Q: What does r2SCAN with HSE06 band edges give for the Bi_Lu defect in LuBiO3 [C2/c, No. 15] (4c site (0.25, 0.25, 0)) (remark: further charges may be stable)?
A: The zero-phonon line (ZPL) for electron capture at q = +2 is 2.24 eV, the relaxation energy E_rel (electron capture, initial charge +2) is 1.15 eV, the average vibrational quantum for electron capture by a centre of charge +2 is 70 meV, the S (Huang–Rhys, lower bound) for e⁻ capture at q = +2 is 16.4, the classical electron capture barrier ΔEb (initial charge +2) is 0.26 eV and the emission maximum assuming radiative electron capture by a center of charge +2 is 1.10 eV.

Q: What does r2SCAN+rVV10 give for NpS2Cl2 [C2/m, No. 12]?
A: The calculated bandgap is 0.98 eV.

Q: What does r2SCAN with HSE06 band edges give for S vacancy in Mg6SeS5 [C2/m] (site 4g at 0 0.33 0) (remark: further charges may be stable)?
A: The zero-phonon line (ZPL) for hole capture at q = +1 is 2.29 eV, the Franck–Condon shift for hole capture at charge +1 is 0.85 eV, the average phonon energy for hole capture in charge state +1 is 33 meV, the Huang–Rhys factor (lower bound) for hole capture in the +1 charge state is 25.4, the classical NMP hole-capture barrier (initial charge state +1) is 0.61 eV and the peak emission energy Eem for hole capture at charge +1 (if radiative) is 1.44 eV.

Q: What does r2SCAN+rVV10 give for a (10-10)-oriented surface of NiSc7Br12 [R-3, No. 148] (top layer Br, then Br, Br, Sc, Br, Sc, Br, ScBr and NiSc)?
A: The direction-averaged surface stress (tensile positive) is 0.0 N/m.

Task: estimate the r2SCAN+rVV10 with HSE06 band edges result for the Ge_As defect in monoclinic silicon monoarsenide (lattice site 4i, frac. coords [0.33, 0, 0.33]).
Answer: unpaired electron count at charge 0 1 and unpaired electron count at charge -1 0.00

Task: estimate the HSE06 hybrid DFT result for the Be_B-Be_B associate in boron nitride [F-43m, No. 216] (remark: a level of Be_B–Be_B(0) may be missing; another spin is within 0.1 eV).
Answer: net spin magnetic moment ms at defect charge 0 0 μ_B

Task: estimate the r2SCAN+rVV10 with HSE06 band edges result for the Au_Y defect in Y3Au3Bi4 [I-43d, No. 220] (at the defect's most favorable μ limit) (remark: further charges may be stable).
Answer: formation energy with the Fermi level at midgap 1.68 eV

Q: What does r2SCAN with HSE06 band edges give for the V_As defect in boron subarsenide (B6As) (at the defect's most favorable μ limit)?
A: The ΔEf(q = +2) with the Fermi energy at the VBM is 3.04 eV, the ΔEf(q = +1) with the Fermi energy at the VBM is 2.89 eV, the ΔEf(q = 0) with the Fermi energy at the VBM is 4.50 eV, the ΔEf(q = -1) with the Fermi energy at the VBM is 7.17 eV and the ΔEf(q = -2) with the Fermi energy at the VBM is 10.13 eV.

Task: estimate the r2SCAN meta-GGA result for the V_Si[0] defect in chalcopyrite zinc silicon diphosphide [I-42d, No. 122] (under silicon-rich conditions) (remark: ends as P on Si's site beside a vacancy of P).
Answer: defect formation enthalpy ΔHf 3.27 eV

Task: estimate the r2SCAN with HSE06 band edges result for the Cu_i defect in beta-tungstia [Pbcn, No. 60] (remark: further charges may be stable).
Answer: unpaired electron count at charge +3 0.00, unpaired electron count at charge +2 1 and unpaired electron count at charge +1 0.00

Q: What does HSE06 hybrid DFT give for O vacancy in alpha-quartz GeO2 [P3121] (remark: further charges may be stable)?
A: The transition level ε(2+/0) measured from the VBM is 2.55 eV and the transition level ε(2+/0) measured down from the CBM is 3.04 eV.

Task: estimate the r2SCAN with HSE06 band edges result for the H_i defect in diindium trisulfide [I4_1/amd, No. 141].
Answer: transition level ε(+/0) measured from the VBM 1.85 eV and transition level ε(+/0) measured down from the CBM 0.02 eV

Q: What does r2SCAN with HSE06 band edges give for Er on Y's site in Y4Al2O9 [P21/c] (site 4e at 0.02 0.1 0.31, in the growth that favours it most)?
A: The formation energy with the Fermi level at midgap is 0.12 eV.

Task: estimate the r2SCAN+rVV10 result for the (010) surface of orthorhombic SiSe2 [Ibam] (ending in Se over Si).
Answer: direction-averaged surface stress (tensile positive) 0.1 N/m

Task: estimate the r2SCAN with HSE06 band edges result for the Mg_Ba defect in dibarium magnesium disilicate [P-42_1m, No. 113].
Answer: zero-phonon line (ZPL) for electron capture at q = +1 4.97 eV, relaxation energy E_rel (electron capture, initial charge +1) 1.25 eV, average vibrational quantum for electron capture by a centre of charge +1 69 meV, S (Huang–Rhys, lower bound) for e⁻ capture at q = +1 18.2, classical electron capture barrier ΔEb (initial charge +1) 2.78 eV and emission maximum assuming radiative electron capture by a center of charge +1 3.72 eV

Q: What does r2SCAN with HSE06 band edges give for the Cl_O defect in Sr2Al2O5 [Ima2, No. 46] (8c site (0.14, 0.05, 0.49))?
A: The transition level ε(+/0) measured from the VBM is 4.00 eV, the transition level ε(+/0) measured down from the CBM is 0.57 eV, the transition level ε(0/−) measured from the VBM is 4.17 eV and the transition level ε(0/−) measured down from the CBM is 0.40 eV.

Q: What does r2SCAN+rVV10 with HSE06 band edges give for interstitial H in Y2TeSe2 [Immm]?
A: The transition level ε(+/−) measured from the VBM is 1.40 eV and the transition level ε(+/−) measured down from the CBM is 0.74 eV.

Q: What does r2SCAN with HSE06 band edges give for the V_S defect in calcium indium sulfide [Cccm, No. 66] (on the crystallographic 8k site with (x, y, z) = (0.25, 0.25, 0.18)) (remark: further charges may be stable)?
A: The zero-phonon line (ZPL) for electron capture at q = +2 is 1.63 eV, the relaxation energy E_rel (electron capture, initial charge +2) is 1.26 eV, the average vibrational quantum for electron capture by a centre of charge +2 is 11 meV, the S (Huang–Rhys, lower bound) for e⁻ capture at q = +2 is 116.2 and the classical electron capture barrier ΔEb (initial charge +2) is 0.03 eV.

Q: What does r2SCAN with HSE06 band edges give for Cr on Sb's site in K2AgSb3O9 [Pn-3]?
A: The unpaired electron count at charge +1 is 0.00, the unpaired electron count at charge 0 is 1, the unpaired electron count at charge -1 is 2 and the unpaired electron count at charge -2 is 3.

Task: estimate the r2SCAN meta-GGA result for the (0001) surface of MoRu3 [P63/mmc] (ending in MoRu3 over MoRu3).
Answer: workfunction 4.61 eV

Task: estimate the r2SCAN meta-GGA result for Ca3CoRhO6 [R-3c].
Answer: E_form -2.27 eV atom⁻¹

Task: estimate the HSE06 hybrid DFT result for the (001) surface of MgH2Se2O8 [P21/c] (ending in O over H, O (out of SeO), Se (out of SeO), O and O, from the bulk band edges).
Answer: electron affinity 3.80 eV

Q: What does r2SCAN meta-GGA give for scandium dissolved at low concentration in Ca2RhCu3 [R-3m, No. 166] (remark: it replaces Ca)?
A: The ΔH_sol at saturation is 0.70 eV and the solute-induced volume change is -5.4 Å³ per solute atom.

Q: What does r2SCAN meta-GGA give for a hole trapped by its own lattice distortion in Mg3HgS4 [Pmn2_1, No. 31]?
A: The self-trapping energy EST is 0.28 eV, the height of the level above the top of the valence band is 1.37 eV and the structural distortion energy ΔE_dist is 1.09 eV.